Simulation summary

## glassy aluminum hafnium oxynitride (Hf/(Al+Hf) = 0.18, N/(N+O) = 0.36)
DFT (r2SCAN) results
remark: a learned potential made the glass
static dielectric constant ε0: 11.278

## a-HfO2-Y2O3-Al2O3-La2O3 (molar ratio 47.3:19.8:18.3:14.5)
DFT (r2SCAN) results
remark: a learned potential made the glass
static dielectric constant ε0: 16.963

## amorphous Zn72Sn28 oxide
DFT (r2SCAN) results
remark: a learned potential made the glass
static dielectric constant ε0: 14.247

## glassy Hf0.52Mg0.48O1.52
DFT (r2SCAN) results
remark: a learned potential made the glass
static dielectric constant ε0: 16.095

## glassy Zn0.47Si0.21Sn0.17W0.15O1.68
DFT (r2SCAN) results
remark: a learned potential made the glass
static dielectric constant ε0: 11.244

## glassy Se0.7Ge0.25S0.05
DFT (r2SCAN) results
remark: a learned potential made the glass
static dielectric constant ε0: 7.493

## amorphous Si95B5 oxide
DFT (r2SCAN) results
remark: a learned potential made the glass
static dielectric constant ε0: 3.731

## glassy Si0.82Na0.1Zr0.08O1.85
DFT (r2SCAN) results
remark: a learned potential made the glass
static dielectric constant ε0: 4.982